| Formula | Space group | Case | Theory | Remark | Result |
|---|---|---|---|---|---|
| ordered NbAs0.25P0.75 | C2 | -1% [010] uniaxial strain | PBE | doubtful | density of states within about 0.2 eV of the Fermi level 0.120 states/eV per atom |
| SSeW | - | 2D sheet | PBE | - | mean in-plane Young's modulus of the sheet 129.6 N/m |